First-principles data

CaFeCoP2 [I-4m2] was studied in DFT-r2SCAN, where its theoretical bandgap energy equals 0.00 eV.

Within DFT-r2SCAN, ScAlSi2O7 [C2] (remark: doubtful) is found to have a conduction-band effective mass of 2.16 m_e.

A neutral Mo vacancy defect (Vac_Mo) in WTiMo2Te8 [Cm] (24-atom simulation cell, with respect to the elemental phases) was studied in optB88-vdW (remark: doubtful: it includes the strain energy of another functional's geometry), where its defect formation enthalpy ΔHf equals 2.50 eV.

In experiments on bulk Te (P3121), the band gap is 0.33 eV (298 K). a Te-I(0001) slab (slab thickness = 7.9 Å) was studied in DFT-HSE06, where its theoretical bandgap energy equals 0.00 eV.

The (001) surface of β-SnF2 [P212121] (8.2 Å film) was studied in DFT-PBE, where its theoretical bandgap energy equals 3.76 eV.

Within DFT-r2SCAN, a nanosheet of SnBiSbS4 (remark: doubtful) is found to have an electron affinity (EA) of 5.17 eV.

Within DFT-PBEsol, B2 NiMn is found to have a magnetization M of 2.14 μ_B/atom.

The (100) surface of Ni3Te2 [P21/m] (12.2 Å film) was studied in DFT-PBE, where its γ_surf equals 0.23 J m⁻².